compound & space group & system & functional & remark & ²⁹Si isotropic hyperfine coupling constant [MHz] & ²⁹Si dipolar hyperfine coupling T (A∥ = a_iso + 2T) [MHz] \\
\hline
4H-SiC & P63mc & B on C's site next to Ga on Si's site, 4H polytype, charge -1, spin 1/2, on the hexagonal site of Si and the quasi-cubic site of C, about Cs symmetry, nucleus: Si with 3 C at 1.89 to 1.90 Å and 1 B at 1.91 Å, 1.91 Å from the atom with the most spin & r²SCAN on HSE06 geometries & the isotropic part lacks core polarization & 20.0 & 0.78 \\
Si-I & - & C–In defect pair (C_Si–In_Si), charge 0, spin 1/2, about Cs symmetry, nucleus: Si with 3 Si at 2.33 to 2.35 Å and 1 In at 2.56 Å, 4.05 Å from the atom with the most spin & r²SCAN on HSE06 geometries & the cell is far too small for this state; the isotropic part lacks core polarization & 1.68 & -1.59 \\